Computed values

orthorhombic IrSi (iridium monosilicide) (Pnma, #62), Cr atom occupying a Si lattice site (Cr_Si)
functional: r2SCAN
net Bader charge of chromium: 1.07 e
μ(Cr): 2.52 μB
relaxation volume ΔV_rel: 2.2 Å³
closest Cr-Ir contact: 2.48 Å
closest Cr-Si contact: 2.74 Å